| Compound | Symmetry | Functional | D(E) averaged from about 0.2 eV below to about 0.2 eV above E_F [states/eV per atom] | Average Fermi velocity [10⁵ m/s] |
|---|---|---|---|---|
| CdAu₂Sn | Pm | revTPSS | 0.333 | 9.343 |